## EuCo<sub>2</sub>Al<sub>9</sub> [P6/mmm], point defect N<sub>i</sub><sup>0</sup>, 24-atom cell
GGA-PBE results
remark: doubtful
density of electronic states g(E) within roughly 0.4 eV on either side of the Fermi level: 0.504 states/eV per atom
spin polarization ratio near the Fermi energy: 54.12 %

## Sn<sub>2</sub>Si<sub>5</sub>C<sub>5</sub> [Cm]
DFT-LDA results
density of electronic states g(E) within roughly 0.4 eV on either side of the Fermi level: 0.192 states/eV per atom

## fcc Ir, point defect Ir<sub>i</sub><sup>0</sup>, 27-atom cell
GGA-PBE results
density of electronic states g(E) within roughly 0.4 eV on either side of the Fermi level: 0.910 states/eV per atom

## Y4Ge3 [I-43d], As substituting for Ge, 8.33% As
optB86b-vdW results
density of electronic states g(E) within roughly 0.4 eV on either side of the Fermi level: 0.554 states/eV per atom

## MoRh [R-3m], neutral Rh-on-Mo antisite, under -1% of biaxial strain in the (0001) plane ({111} on the underlying cubic axes), 32-atom cell
GGA-PBEsol results
density of electronic states g(E) within roughly 0.4 eV on either side of the Fermi level: 0.970 states/eV per atom

## Pt<sub>3</sub>PdGeSi<sub>3</sub> [Pm], point defect Al<sub>Si</sub> (next to 1 Pd, 5 Pt and 2 Si), 1 in 12
GGA-PBE results
density of electronic states g(E) within roughly 0.4 eV on either side of the Fermi level: 0.245 states/eV per atom

## β-tin-type InSb [I-4m2], Sn substituting for Sb, under -0.8% of biaxial strain in the (001) plane, 25% Sn
GGA-PBE results
density of electronic states g(E) within roughly 0.4 eV on either side of the Fermi level: 0.410 states/eV per atom

## Li<sub>2</sub>AuAgCd<sub>4</sub> [R3m]
revPBE results
density of electronic states g(E) within roughly 0.4 eV on either side of the Fermi level: 0.310 states/eV per atom

## TaWMoN<sub>3</sub> [R3], point defect Nb<sub>W</sub>, under +0.75% of biaxial strain in the (0001) plane, 1 in 4
r²SCAN results
density of electronic states g(E) within roughly 0.4 eV on either side of the Fermi level: 0.458 states/eV per atom

## ZrSnS<sub>2</sub>Te<sub>2</sub> [P3m1], point defect La<sub>Zr</sub>, 1 in 4
PBE+D3(BJ) results
density of electronic states g(E) within roughly 0.4 eV on either side of the Fermi level: 0.338 states/eV per atom

## Ti3MoN2 [C2]
rSCAN results
density of electronic states g(E) within roughly 0.4 eV on either side of the Fermi level: 0.674 states/eV per atom

## NiCuAl2 [P4/mmm], Pt substituting for Cu, 25% Pt
r²SCAN results
density of electronic states g(E) within roughly 0.4 eV on either side of the Fermi level: 0.265 states/eV per atom

## Sr2HfRuO6 [I4/m], Pb substituting for Sr, 1 in 6
r²SCAN results
density of electronic states g(E) within roughly 0.4 eV on either side of the Fermi level: 0.237 states/eV per atom
spin polarization ratio near the Fermi energy: -99.12 %
net spin magnetisation per cell: 6 μB
highest spin moment of any atom: 1.129 μB

## LaB6 [Pm-3m], neutral H interstitial, 28-atom cell
PBE+D3(BJ) results
density of electronic states g(E) within roughly 0.4 eV on either side of the Fermi level: 0.123 states/eV per atom

## NbWAl<sub>10</sub> [P312]
DFT-LDA results
remark: doubtful
density of electronic states g(E) within roughly 0.4 eV on either side of the Fermi level: 0.298 states/eV per atom

## Ti2CN [R-3m], W substituting for Ti (next to 6 N), 25% W
TPSS results
density of electronic states g(E) within roughly 0.4 eV on either side of the Fermi level: 0.338 states/eV per atom